When an uncharged 180° domain wall in an SnS-type monolayer of SnS (started between two rows, two walls per 6 cells) is calculated with r2SCAN+rVV10 (remark: not checked against measurements; the wall may be at a saddle, and functionals differ widely), the domain-wall energy per unit length (negative when stripes are favoured) is 57.67 meV/Å and the max. polar off-centering between DWs divided by the monodomain value is 0.97.

We ran DFT (LDA) on an uncharged 180° domain wall in an NbOI2-type monolayer of NbOI2 (at +2% strain along the metal-oxygen chain axis with the other axis held, started within a pair of chains, two walls per 2 cells) (remark: not checked against measurements; the wall may be at a saddle, and functionals differ widely) and found that its domain-wall energy per unit length (negative when stripes are favoured) is 0.43 meV/Å and its max. polar off-centering between DWs divided by the monodomain value is 0.97.

When an uncharged 180° domain wall in an NbOI2-type monolayer of NbOBr2 (at +4% strain along the metal-oxygen chain axis with the other axis held, started within a pair of chains, two walls per 4 cells) is calculated with r2SCAN+rVV10 (remark: not checked against measurements; the wall may be at a saddle, and functionals differ widely), the domain-wall energy per unit length (negative when stripes are favoured) is 2.82 meV/Å, the wall width (from the steepest gradient between rows) is 3.0 Å and the max. polar off-centering between DWs divided by the monodomain value is 1.

We ran r2SCAN+rVV10 on an uncharged 180° domain wall in a CuInP2S6-type monolayer of CuInP2S6 (at +4% biaxial strain, started between two rows of mobile ions, two walls per 2 cells) (remark: not checked against measurements; the wall may be at a saddle, and functionals differ widely) and found that its domain-wall energy per unit length (negative when stripes are favoured) is -14.19 meV/Å and its max. polar off-centering between DWs divided by the monodomain value is 1.03.